Simulation summary

## Sr₄CoN₃ (#47)
r²SCAN results
D_calc: 4.20 g/cm3
energy relative to competing phases: 55 meV atom⁻¹
atomisation energy per atom: 3.92 eV atom⁻¹
density of states at the Fermi energy: 0.14 per eV per atom

## Ga₂SiS₅ (#12)
r²SCAN+rVV10 results
D_calc: 3.00 g/cm3
energy relative to competing phases: 40 meV atom⁻¹
atomisation energy per atom: 4.04 eV atom⁻¹

## In₂Ge₃Sb₂ (#7)
r²SCAN+rVV10 results
D_calc: 5.59 g/cm3
energy relative to competing phases: 78 meV atom⁻¹
atomisation energy per atom: 3.33 eV atom⁻¹

## GaAs₃Se₂ (#6)
r²SCAN results
D_calc: 4.82 g/cm3
atomisation energy per atom: 2.82 eV atom⁻¹
density of states at the Fermi energy: 0.141 per eV per atom

## GaZrO₄ (#2)
r²SCAN results
D_calc: 5.01 g/cm3
energy relative to competing phases: 103 meV atom⁻¹
atomisation energy per atom: 5.96 eV atom⁻¹

## Cu₂Hg₂SnO₅ (#166)
r²SCAN+rVV10 results
D_calc: 8.79 g/cm3
energy relative to competing phases: 233 meV atom⁻¹
atomisation energy per atom: 3.51 eV atom⁻¹
density of states at the Fermi energy: 0.39 per eV per atom

## Ti₃SiO₆ (#1)
r²SCAN+U results
D_calc: 4.11 g/cm3
energy relative to competing phases: 31 meV atom⁻¹

## SrGa2Sn3 (P42/mmc)
r²SCAN results
D_calc: 5.51 g/cm3
energy relative to competing phases: 86 meV atom⁻¹
atomisation energy per atom: 3.14 eV atom⁻¹
density of states at the Fermi energy: 0.25 per eV per atom

## Sb₂SiTe₅ (#166)
r²SCAN+rVV10 results
D_calc: 6.24 g/cm3
energy relative to competing phases: 104 meV atom⁻¹
atomisation energy per atom: 2.89 eV atom⁻¹
density of states at the Fermi energy: 0.26 per eV per atom

## Ca₅VP₄ (#156)
r²SCAN results
D_calc: 2.31 g/cm3
energy relative to competing phases: 229 meV atom⁻¹
atomisation energy per atom: 3.90 eV atom⁻¹

## SnVF₄ (#14)
r²SCAN+U+rVV10 results
D_calc: 4.75 g/cm3
energy relative to competing phases: 68 meV atom⁻¹

## Zn₂FeScO₅ (#26)
r²SCAN+U results
D_calc: 4.97 g/cm3

## Cu₃Ge₂Sb₅ (#1)
r²SCAN+rVV10 results
D_calc: 6.78 g/cm3
energy relative to competing phases: 39 meV atom⁻¹
atomisation energy per atom: 3.41 eV atom⁻¹
density of states at the Fermi energy: 0.16 per eV per atom

## PdNbO₄ (#44)
r²SCAN results
D_calc: 4.97 g/cm3
energy relative to competing phases: 179 meV atom⁻¹
atomisation energy per atom: 5.37 eV atom⁻¹
density of states at the Fermi energy: 0.14 per eV per atom

## V₄SiAs₄ (#124)
r²SCAN+rVV10 results
D_calc: 6.16 g/cm3
energy relative to competing phases: 147 meV atom⁻¹
atomisation energy per atom: 4.55 eV atom⁻¹
density of states at the Fermi energy: 0.59 per eV per atom

## BiSb₂S₅ (#40)
r²SCAN+rVV10 results
D_calc: 5.02 g/cm3
energy relative to competing phases: 16 meV atom⁻¹
atomisation energy per atom: 3.27 eV atom⁻¹

## Nb₄BeSi (#124)
r²SCAN results
D_calc: 7.26 g/cm3
energy relative to competing phases: 63 meV atom⁻¹
atomisation energy per atom: 6.11 eV atom⁻¹
density of states at the Fermi energy: 0.64 per eV per atom

## TaB₆ (#164)
r²SCAN results
D_calc: 6.74 g/cm3
energy relative to competing phases: 97 meV atom⁻¹
atomisation energy per atom: 6.69 eV atom⁻¹
density of states at the Fermi energy: 0.14 per eV per atom

## WSe₃ (#1)
r²SCAN+rVV10 results
D_calc: 7.71 g/cm3
energy relative to competing phases: 26 meV atom⁻¹
atomisation energy per atom: 4.56 eV atom⁻¹

## SbAs (R-3m)
r²SCAN+D4 results
D_calc: 5.77 g/cm3
density of states at the Fermi energy: 0.13 per eV per atom
measured: SbAs (allemontite, R-3m): density = 6 g/cm³

## Cu₄SnTe₄ (#12)
r²SCAN results
D_calc: 6.64 g/cm3
energy relative to competing phases: 37 meV atom⁻¹
atomisation energy per atom: 3.22 eV atom⁻¹
density of states at the Fermi energy: 0.46 per eV per atom

## Sr₂YGaO₅ (#9)
r²SCAN+U results
D_calc: 5.57 g/cm3

## VI₃ (#193)
r²SCAN+U+rVV10 results
D_calc: 5.00 g/cm3
energy relative to competing phases: 31 meV atom⁻¹
measured: VI3 (phase not stated): density = 5.14 g/cm³ (293 K, pycnometry)

## CaSiAs₂ (#122)
r²SCAN results
D_calc: 3.75 g/cm3
energy relative to competing phases: 73 meV atom⁻¹
atomisation energy per atom: 3.82 eV atom⁻¹